Relaxed structures from a DFT study of the reaction Y-O-H* + Zr(NMe2)4 → Y-O-Zr(NMe2)3* + HNMe2 (next cycle's ligand exchange; following O-H* + YCp3 → O-Y(C5H5)2* + CpH and then O-Y(C5H5)2* + H2O → O-Y(C5H5)(OH)* + CpH and then O-Y(C5H5)(OH)* + H2O → O-Y(OH)2* + CpH; the grafted Y is bonded to three O and one OH of the surface) on α-cristobalite SiO2(101) with 4.9 single silanols per nm²

They can include metastable forms, forms that only their symmetry keeps from distorting, and reference structures, such as a clean host or a free molecule. Many lattices were held, and may come from another functional. Learned potentials proposed many of the starting structures, and made any amorphous part.

A slab (6 C, 34 H, 3 N, 66 O, 32 Si, 1 Y and 1 Zr atoms), relaxed in r2SCAN+rVV10 with the first 40 atoms held:
143
Lattice="12.8567 0 0 -2.0524 12.6918 0 0 0 27.5" pbc="T T F"
H 7.08 2.814 6
H 3.353 5.987 6
H -0.375 9.16 6
H 8.755 12.333 6
H 1.73 0.184 6.474
H 10.859 3.357 6.474
H 7.132 6.53 6.474
H 3.405 9.703 6.474
O 5.86 1.102 7.332
O 2.133 4.275 7.332
O 11.262 7.448 7.332
O 7.535 10.621 7.332
Si 6.589 2.542 7.355
Si 2.862 5.715 7.355
Si -0.866 8.888 7.355
Si 8.264 12.061 7.355
Si 2.254 0.294 7.843
O 9.266 0.518 7.774
Si 11.383 3.467 7.843
O 5.539 3.691 7.774
Si 7.656 6.64 7.843
O 1.812 6.864 7.774
Si 3.929 9.813 7.843
O 10.942 10.037 7.774
O 0 2.816 7.898
O 9.129 5.989 7.898
O 5.402 9.162 7.898
O 1.675 12.335 7.898
Si 5.232 0.017 8.345
O 2.383 1.84 8.29
Si 1.505 3.19 8.345
O 11.512 5.013 8.29
Si 10.634 6.363 8.345
O 7.785 8.186 8.29
Si 6.907 9.536 8.345
O 4.058 11.358 8.29
O 7.806 2.577 8.414
O 4.078 5.75 8.414
O 0.351 8.923 8.414
O 9.48 12.096 8.414
Si 9.107 1.723 8.846
Si 5.38 4.895 8.84
O 10.41 2.676 8.866
O 6.68 5.852 8.863
Si 1.652 8.062 8.85
O 2.951 9.022 8.864
Si 10.775 11.237 8.854
O -0.775 12.189 8.868
O 5.286 0.639 9.83
O 10.713 7.011 9.817
O 6.861 10.199 9.835
O 1.525 3.759 9.863
O 8.914 1.161 10.347
O 5.193 4.294 10.317
O 1.486 7.423 10.325
O 10.516 10.675 10.348
O 9.235 5.305 11.146
Si 4.526 0.444 11.234
Si 10.025 6.715 11.234
O 1.657 11.741 11.224
Si 0.918 3.526 11.341
O 5.417 8.583 11.281
Si 6.236 9.977 11.312
O 0.083 2.13 11.372
O 3.595 1.723 11.521
O 8.981 7.905 11.548
O -0.102 4.752 11.654
Si 5.692 4.554 11.83
Si 1.971 7.708 11.845
O 5.265 11.176 11.801
Si 9.398 1.372 11.873
Si 11.054 10.796 11.87
O -0.335 10.16 11.977
O 10.84 0.691 12.12
O 7.164 3.911 12.054
O 5.859 6.132 12.134
O 2.088 9.284 12.104
O 3.425 7.073 12.156
O 9.571 2.94 12.263
Si 8.701 4.3 12.303
Si 1.191 10.619 12.33
O 5.632 0.424 12.441
Si 12.39 1.042 12.442
O 11.152 6.686 12.395
Si 4.974 7.464 12.37
O 7.455 9.914 12.387
O -1.713 12.339 12.357
O 2.047 3.536 12.498
Si -0.321 5.918 12.75
Si 8.749 9.005 12.708
O 8.294 0.693 12.829
Si 3.445 2.737 12.812
O 4.638 3.852 12.806
O 0.904 6.965 12.822
O 10.036 9.976 12.842
Si 4.981 12.362 12.882
O 8.887 5.064 13.744
O 1.36 11.168 13.802
O 5.255 8.024 13.877
O -0.242 1.58 13.967
H -0.342 2.526 14.125
H 8.672 7.278 14.118
H 6.181 7.945 14.149
O 8.403 8.209 14.098
O 3.492 1.933 14.17
H 9.714 4.885 14.21
O -0.548 5.21 14.211
H 7.259 2.694 14.394
O 4.635 11.967 14.387
Y 4.408 0.082 14.801
H 7.717 11.812 14.847
H 9.723 2.162 14.868
H 0.067 5.453 14.908
H 6.061 10.16 15.026
H -0.174 11.897 15.063
H 1.637 0.707 15.25
H 8.521 10.307 15.361
C 7.161 2.598 15.487
C 7.788 11.068 15.646
O 0.046 12.642 15.644
H 6.113 2.374 15.716
C 9.428 1.986 15.917
H 7.368 3.589 15.92
N 6.461 10.483 15.907
N 8.046 1.582 16.028
H 10.105 1.226 16.317
H 9.62 2.92 16.474
H 7.217 8.574 16.459
Zr 5.224 12.436 16.538
H 8.144 11.551 16.562
O 3.338 12.605 16.674
C 6.545 9.351 16.84
H 5.55 8.926 16.988
H 6.917 9.714 17.799
H 9.687 0.476 18.487
N 5.845 12.067 18.487
H 4.104 10.952 18.871
C 7.051 12.511 19.142
C 5.03 11.259 19.369
H 7.702 11.672 19.445
H 5.553 10.346 19.706
H 8.88 0.392 20.057
H 4.743 11.814 20.276

A slab (6 C, 34 H, 3 N, 66 O, 32 Si, 1 Y and 1 Zr atoms), relaxed in r2SCAN+rVV10 with the first 40 atoms held:
143
Lattice="12.8567 0 0 -2.0524 12.6918 0 0 0 27.5" pbc="T T F"
H 7.08 2.814 6
H 3.353 5.987 6
H -0.375 9.16 6
H 8.755 12.333 6
H 1.73 0.184 6.474
H 10.859 3.357 6.474
H 7.132 6.53 6.474
H 3.405 9.703 6.474
O 5.86 1.102 7.332
O 2.133 4.275 7.332
O 11.262 7.448 7.332
O 7.535 10.621 7.332
Si 6.589 2.542 7.355
Si 2.862 5.715 7.355
Si -0.866 8.888 7.355
Si 8.264 12.061 7.355
Si 2.254 0.294 7.843
O 9.266 0.518 7.774
Si 11.383 3.467 7.843
O 5.539 3.691 7.774
Si 7.656 6.64 7.843
O 1.812 6.864 7.774
Si 3.929 9.813 7.843
O 10.942 10.037 7.774
O 0 2.816 7.898
O 9.129 5.989 7.898
O 5.402 9.162 7.898
O 1.675 12.335 7.898
Si 5.232 0.017 8.345
O 2.383 1.84 8.29
Si 1.505 3.19 8.345
O 11.512 5.013 8.29
Si 10.634 6.363 8.345
O 7.785 8.186 8.29
Si 6.907 9.536 8.345
O 4.058 11.358 8.29
O 7.806 2.577 8.414
O 4.078 5.75 8.414
O 0.351 8.923 8.414
O 9.48 12.096 8.414
Si 5.381 4.895 8.841
Si 1.652 8.063 8.849
Si 9.105 1.721 8.851
O 10.41 2.673 8.867
O 6.68 5.855 8.862
O 2.951 9.023 8.864
Si 10.775 11.236 8.852
O -0.776 12.189 8.867
O 5.284 0.657 9.823
O 10.688 7 9.825
O 6.873 10.211 9.825
O 1.522 3.757 9.864
O 5.211 4.294 10.32
O 1.489 7.432 10.326
O 10.516 10.656 10.336
O 8.909 1.156 10.356
Si 4.528 0.452 11.229
O 9.252 5.28 11.188
O 5.454 8.552 11.244
O 1.676 11.742 11.19
Si 0.919 3.532 11.347
Si 10.022 6.703 11.256
Si 6.26 9.948 11.295
O 0.073 2.143 11.384
O 3.596 1.722 11.539
O 8.972 7.88 11.6
O -0.092 4.766 11.661
Si 5.703 4.551 11.837
Si 1.987 7.719 11.842
O 5.253 11.127 11.781
Si 9.41 1.348 11.882
O -0.316 10.149 11.94
Si 11.07 10.786 11.853
O 10.853 0.671 12.113
O 7.166 3.896 12.08
O 5.875 6.128 12.143
O 3.44 7.078 12.14
O 2.11 9.296 12.107
O 9.562 2.906 12.294
Si 8.704 4.276 12.34
Si 1.199 10.628 12.299
O -1.688 12.336 12.306
O 5.663 0.432 12.41
Si 12.404 1.025 12.433
O 11.165 6.692 12.403
Si 4.991 7.461 12.357
O 7.47 9.922 12.371
O 2.047 3.535 12.502
Si 8.758 9.015 12.733
O 8.311 0.631 12.841
Si 3.449 2.745 12.825
O 4.63 3.867 12.8
Si -0.306 5.932 12.757
O 0.916 6.984 12.82
O 10.056 9.973 12.826
Si 4.975 12.348 12.794
O 8.887 5.008 13.794
O 5.241 8.066 13.846
O 1.358 11.207 13.757
O -0.222 1.524 13.973
H 6.164 8.091 14.138
O 3.511 1.966 14.191
H -0.256 2.471 14.15
H 9.761 4.925 14.196
O -0.519 5.232 14.224
H 8.668 7.371 14.24
O 8.392 8.293 14.151
O 4.532 11.923 14.327
H 0.072 5.517 14.927
H 5.045 11.302 14.853
Y 4.104 0.051 14.98
H 2.213 7.564 15.007
H 1.268 0.618 15.238
H -0.463 9.718 15.152
H 10.835 10.525 15.363
H 3.294 8.89 15.452
O 1.962 0.26 15.812
C 2.741 8.037 15.851
C -1.246 9.942 15.883
H 3.475 7.308 16.226
H 11.141 8.994 16.193
H -0.409 12.086 16.291
H 0.365 6.958 16.547
O 2.361 11.719 16.809
N 1.819 8.461 16.88
N -0.696 10.682 17.017
C 0.98 7.389 17.359
H 10.325 11.624 17.514
Zr 1.342 10.313 17.614
H 1.558 6.568 17.813
C -1.744 11.007 17.976
H 0.272 7.749 18.122
H 10.624 10.105 18.377
H -1.333 11.568 18.821
H 1.291 12.504 19.491
N 1.38 10.409 19.67
H 1.54 8.382 20.187
C 1.355 11.73 20.266
C 1.5 9.367 20.662
H 0.488 11.859 20.934
H 2.261 11.935 20.859
H 2.417 9.481 21.263
H 0.651 9.369 21.365

A slab (6 C, 34 H, 3 N, 66 O, 32 Si, 1 Y and 1 Zr atoms), relaxed in r2SCAN+rVV10 with the first 40 atoms held:
143
Lattice="12.8567 0 0 -2.0524 12.6918 0 0 0 27.5" pbc="T T F"
H 7.08 2.814 6
H 3.353 5.987 6
H -0.375 9.16 6
H 8.755 12.333 6
H 1.73 0.184 6.474
H 10.859 3.357 6.474
H 7.132 6.53 6.474
H 3.405 9.703 6.474
O 5.86 1.102 7.332
O 2.133 4.275 7.332
O 11.262 7.448 7.332
O 7.535 10.621 7.332
Si 6.589 2.542 7.355
Si 2.862 5.715 7.355
Si -0.866 8.888 7.355
Si 8.264 12.061 7.355
Si 2.254 0.294 7.843
O 9.266 0.518 7.774
Si 11.383 3.467 7.843
O 5.539 3.691 7.774
Si 7.656 6.64 7.843
O 1.812 6.864 7.774
Si 3.929 9.813 7.843
O 10.942 10.037 7.774
O 0 2.816 7.898
O 9.129 5.989 7.898
O 5.402 9.162 7.898
O 1.675 12.335 7.898
Si 5.232 0.017 8.345
O 2.383 1.84 8.29
Si 1.505 3.19 8.345
O 11.512 5.013 8.29
Si 10.634 6.363 8.345
O 7.785 8.186 8.29
Si 6.907 9.536 8.345
O 4.058 11.358 8.29
O 7.806 2.577 8.414
O 4.078 5.75 8.414
O 0.351 8.923 8.414
O 9.48 12.096 8.414
Si 9.104 1.721 8.846
Si 5.382 4.894 8.844
O 10.41 2.671 8.869
O 6.68 5.856 8.861
Si 1.652 8.063 8.851
O 2.952 9.023 8.863
Si 10.775 11.236 8.851
O -0.777 12.19 8.867
O 5.284 0.655 9.824
O 10.683 7.01 9.82
O 6.878 10.214 9.823
O 1.521 3.749 9.868
O 8.892 1.143 10.344
O 5.23 4.296 10.327
O 1.487 7.438 10.33
O 10.518 10.656 10.334
Si 4.526 0.455 11.23
O 9.269 5.29 11.198
O 5.45 8.552 11.228
O 1.679 11.741 11.194
Si 10.022 6.723 11.255
Si 6.256 9.949 11.287
O 0.096 2.138 11.409
Si 0.928 3.536 11.358
O 3.597 1.726 11.537
O 8.965 7.895 11.597
O -0.077 4.774 11.663
Si 5.715 4.558 11.847
O 5.244 11.127 11.765
Si 9.392 1.343 11.866
Si 1.976 7.717 11.851
Si 11.069 10.795 11.851
O -0.32 10.158 11.952
O 10.832 0.651 12.095
O 7.182 3.921 12.112
O 3.437 7.085 12.139
O 2.098 9.294 12.124
O 5.871 6.137 12.15
O 9.563 2.896 12.269
Si 1.197 10.634 12.31
O -1.69 12.35 12.293
O 5.663 0.438 12.412
Si 12.376 1.025 12.423
Si 8.73 4.282 12.351
O 11.171 6.74 12.394
Si 4.986 7.471 12.352
O 7.458 9.93 12.371
O 2.061 3.547 12.509
Si 8.752 9.03 12.731
O 8.304 0.629 12.839
Si 3.458 2.746 12.828
O 4.645 3.863 12.806
Si -0.327 5.937 12.759
O 0.913 6.97 12.823
O 10.045 9.994 12.825
Si 4.97 12.341 12.786
O 8.962 4.986 13.809
O 5.248 8.097 13.83
O 1.356 11.228 13.763
O 12.524 1.611 13.949
H 9.876 4.975 14.13
H 6.17 8.095 14.127
O 3.519 1.955 14.188
O -0.656 5.285 14.221
O 8.385 8.316 14.154
H 8.708 7.415 14.28
O 4.54 11.901 14.318
H -0.057 4.597 14.528
H 11.817 1.378 14.557
H 4.966 11.175 14.785
H 2.28 7.544 14.921
Y 4.155 0.049 14.984
H -0.496 9.803 15.095
H 1.407 0.687 15.315
H 10.804 10.589 15.397
H 3.362 8.84 15.45
C 2.772 7.989 15.798
O 2.062 0.284 15.898
C -1.246 10.002 15.866
H 3.473 7.238 16.194
H 11.169 9.044 16.178
H -0.343 12.068 16.345
H 0.385 6.902 16.352
N 1.808 8.408 16.79
O 2.45 11.652 16.776
N -0.65 10.728 16.987
C 0.926 7.338 17.206
Zr 1.398 10.256 17.554
H 10.38 11.627 17.586
H 1.47 6.522 17.711
H 0.167 7.707 17.913
C -1.654 11.021 18.002
H 10.75 10.106 18.415
H -1.212 11.58 18.831
N 1.432 10.299 19.612
H 1.689 12.387 19.562
H 1.243 8.248 20.023
C 1.601 11.571 20.288
C 1.352 9.201 20.549
H 2.509 11.586 20.912
H 0.748 11.799 20.947
H 2.256 9.133 21.174
H 0.493 9.309 21.232

A slab (6 C, 34 H, 3 N, 66 O, 32 Si, 1 Y and 1 Zr atoms), relaxed in r2SCAN+rVV10 with the first 40 atoms held:
143
Lattice="12.8567 0 0 -2.0524 12.6918 0 0 0 27.5" pbc="T T F"
H 7.08 2.814 6
H 3.353 5.987 6
H -0.375 9.16 6
H 8.755 12.333 6
H 1.73 0.184 6.474
H 10.859 3.357 6.474
H 7.132 6.53 6.474
H 3.405 9.703 6.474
O 5.86 1.102 7.332
O 2.133 4.275 7.332
O 11.262 7.448 7.332
O 7.535 10.621 7.332
Si 6.589 2.542 7.355
Si 2.862 5.715 7.355
Si -0.866 8.888 7.355
Si 8.264 12.061 7.355
Si 2.254 0.294 7.843
O 9.266 0.518 7.774
Si 11.383 3.467 7.843
O 5.539 3.691 7.774
Si 7.656 6.64 7.843
O 1.812 6.864 7.774
Si 3.929 9.813 7.843
O 10.942 10.037 7.774
O 0 2.816 7.898
O 9.129 5.989 7.898
O 5.402 9.162 7.898
O 1.675 12.335 7.898
Si 5.232 0.017 8.345
O 2.383 1.84 8.29
Si 1.505 3.19 8.345
O 11.512 5.013 8.29
Si 10.634 6.363 8.345
O 7.785 8.186 8.29
Si 6.907 9.536 8.345
O 4.058 11.358 8.29
O 7.806 2.577 8.414
O 4.078 5.75 8.414
O 0.351 8.923 8.414
O 9.48 12.096 8.414
Si 9.109 1.724 8.84
Si 5.379 4.893 8.845
O 10.409 2.68 8.866
O 6.679 5.853 8.864
Si 1.652 8.063 8.858
O 2.953 9.021 8.864
Si 10.776 11.236 8.851
O -0.776 12.19 8.868
O 5.278 0.643 9.833
O 10.687 7.011 9.817
O 6.858 10.182 9.84
O 1.536 3.784 9.852
O 8.929 1.145 10.334
O 5.202 4.286 10.325
O 1.482 7.46 10.348
O 10.516 10.65 10.333
Si 4.516 0.408 11.234
O 9.19 5.334 11.175
Si 9.989 6.742 11.234
O 1.685 11.687 11.177
O 0.057 2.136 11.279
Si 0.886 3.535 11.309
O 5.404 8.558 11.293
Si 6.216 9.957 11.308
O 3.552 1.66 11.544
O 8.954 7.942 11.542
O -0.124 4.763 11.626
O 5.229 11.158 11.761
Si 9.401 1.383 11.858
Si 5.662 4.528 11.854
Si 1.927 7.712 11.89
Si 11.05 10.811 11.853
O -0.347 10.168 11.991
O 7.139 3.919 12.125
O 10.841 0.722 12.154
O 9.543 2.948 12.236
O 5.795 6.104 12.176
O 3.387 7.085 12.201
O 2.044 9.278 12.214
Si 8.684 4.312 12.332
Si 1.172 10.644 12.345
O -1.695 12.373 12.259
O 5.625 0.411 12.447
Si 12.401 1.066 12.386
O 11.123 6.735 12.387
Si 4.939 7.457 12.395
O 7.419 9.929 12.401
O 2.001 3.51 12.482
Si -0.386 5.906 12.743
Si 8.734 9.041 12.706
O 8.299 0.668 12.792
Si 3.385 2.696 12.808
O 4.601 3.784 12.803
O 0.856 6.932 12.83
O 10.008 10.028 12.829
Si 4.982 12.348 12.838
O 8.925 5.029 13.787
O 1.337 11.326 13.76
O -0.24 1.691 13.882
O 5.264 8.027 13.893
H 9.842 4.994 14.102
H 6.194 7.909 14.139
O 8.403 8.253 14.106
H 0.65 1.563 14.234
O 3.352 1.906 14.187
O -0.743 5.199 14.173
H 8.721 7.339 14.158
H -0.329 4.345 14.342
H 7.396 2.047 14.381
O 4.709 11.946 14.358
H 7.638 11.859 14.809
Y 4.447 0.056 14.894
H 6.233 3.252 14.946
H 6.172 10.031 15.032
C 6.938 2.474 15.274
H 8.58 10.44 15.321
C 7.788 11.136 15.617
H 7.732 2.98 15.849
H 2.711 1.67 15.852
N 6.522 10.435 15.901
N 6.262 1.447 16.06
O 2.729 0.853 16.399
H 8.115 11.659 16.519
Zr 4.951 12.118 16.503
H 7.473 8.65 16.562
O 3.18 11.614 16.679
C 6.702 9.357 16.887
H 4.954 2.848 16.98
H 5.757 8.826 17.017
H 2.915 1.09 17.312
C 5.691 2.071 17.251
H 9.442 0.963 17.581
H 6.996 9.799 17.842
H 5.199 1.324 17.884
H 6.459 2.562 17.87
N 5.857 12.435 18.353
C 9.1 0.541 18.536
H 7.886 12.656 18.963
H 8.92 1.391 19.215
H 4.426 11.371 19.462
C 5.34 11.954 19.616
H 6.065 11.309 20.141
H 7.151 0.092 20.301

A slab (6 C, 34 H, 3 N, 66 O, 32 Si, 1 Y and 1 Zr atoms), relaxed in r2SCAN+rVV10 with the first 40 atoms held:
143
Lattice="12.8567 0 0 -2.0524 12.6918 0 0 0 27.5" pbc="T T F"
H 7.08 2.814 6
H 3.353 5.987 6
H -0.375 9.16 6
H 8.755 12.333 6
H 1.73 0.184 6.474
H 10.859 3.357 6.474
H 7.132 6.53 6.474
H 3.405 9.703 6.474
O 5.86 1.102 7.332
O 2.133 4.275 7.332
O 11.262 7.448 7.332
O 7.535 10.621 7.332
Si 6.589 2.542 7.355
Si 2.862 5.715 7.355
Si -0.866 8.888 7.355
Si 8.264 12.061 7.355
Si 2.254 0.294 7.843
O 9.266 0.518 7.774
Si 11.383 3.467 7.843
O 5.539 3.691 7.774
Si 7.656 6.64 7.843
O 1.812 6.864 7.774
Si 3.929 9.813 7.843
O 10.942 10.037 7.774
O 0 2.816 7.898
O 9.129 5.989 7.898
O 5.402 9.162 7.898
O 1.675 12.335 7.898
Si 5.232 0.017 8.345
O 2.383 1.84 8.29
Si 1.505 3.19 8.345
O 11.512 5.013 8.29
Si 10.634 6.363 8.345
O 7.785 8.186 8.29
Si 6.907 9.536 8.345
O 4.058 11.358 8.29
O 7.806 2.577 8.414
O 4.078 5.75 8.414
O 0.351 8.923 8.414
O 9.48 12.096 8.414
Si 9.108 1.723 8.844
Si 5.38 4.895 8.849
O 10.408 2.678 8.867
O 6.68 5.852 8.864
Si 1.65 8.064 8.857
O 2.955 9.019 8.865
Si 10.778 11.236 8.854
O -0.775 12.191 8.866
O 5.281 0.631 9.838
O 1.532 3.797 9.843
O 10.654 7.008 9.822
O 6.889 10.189 9.827
O 8.92 1.143 10.341
O 5.202 4.314 10.342
O 1.459 7.478 10.35
O 10.545 10.655 10.342
Si 4.507 0.426 11.236
O 9.165 5.355 11.221
O 5.43 8.529 11.247
O 1.685 11.703 11.225
O 0.028 2.161 11.257
Si 0.863 3.556 11.291
Si 9.968 6.764 11.254
Si 6.226 9.934 11.271
O 3.554 1.688 11.512
O -0.142 4.788 11.6
O 8.95 7.973 11.584
O 5.195 11.135 11.651
Si 9.386 1.38 11.87
Si 5.642 4.544 11.882
Si 1.91 7.724 11.891
Si 11.049 10.845 11.873
O -0.349 10.21 12.067
O 10.831 0.741 12.169
O 9.5 2.943 12.247
O 7.115 3.934 12.165
O 5.77 6.114 12.243
O 3.377 7.098 12.163
O 2.031 9.287 12.237
O -1.697 12.414 12.248
O 5.644 0.444 12.441
Si 12.391 1.1 12.384
Si 8.664 4.321 12.369
O 11.119 6.757 12.39
Si 4.921 7.48 12.387
O 7.393 9.961 12.39
Si 1.179 10.664 12.404
O 1.979 3.53 12.46
Si -0.397 5.914 12.737
Si 8.716 9.09 12.736
Si 4.977 12.316 12.716
O 8.284 0.625 12.793
Si 3.35 2.7 12.79
O 4.577 3.781 12.813
O 0.851 6.934 12.834
O 9.987 10.08 12.834
O 8.919 5.001 13.833
O 1.403 11.335 13.818
O -0.232 1.751 13.865
O 5.166 8.15 13.853
O 3.279 1.882 14.145
H 9.844 4.993 14.127
O 8.354 8.354 14.147
H 0.673 1.65 14.193
O -0.753 5.182 14.154
H 6.087 8.154 14.154
O 4.628 11.778 14.229
H -0.371 4.307 14.294
H 8.715 7.47 14.285
H 6.913 2.492 14.423
H 4.803 10.875 14.515
Y 4.458 0.135 14.938
H 4.941 3.776 15.336
H 7.627 1.227 15.443
C 7.076 2.174 15.464
H 7.731 2.928 15.928
H 2.691 1.75 16.021
N 5.807 2.03 16.185
C 5.178 3.345 16.317
O 2.84 0.94 16.54
H 5.836 4.058 16.84
O 3.232 11.945 16.755
H 4.243 3.28 16.883
H 6.415 11.976 17.01
H 3.195 1.195 17.426
H 9.663 0.472 17.566
Zr 5.848 0.664 17.849
C 6.797 12.496 17.895
N 7.788 0.539 18.554
H 7.243 11.737 18.556
N 4.245 1.181 19.104
H 1.074 12.095 19.125
H 5.207 3.037 19.405
H 9.056 1.915 19.548
C 3.208 0.341 19.682
H 2.223 0.834 19.659
H 3.474 3.062 19.73
C 8.249 1.195 19.757
C 4.379 2.44 19.815
H 7.432 1.746 20.242
H 8.638 0.477 20.498
H 3.423 0.098 20.734
H 4.577 2.294 20.889
